First-principles data

V4Cu3Ni [Fmm2] by N12 (remark: doubtful: it includes the strain energy of another functional's geometry) → energy of mixing from VNi and VCu in the Pmma structure 8.731 meV/atom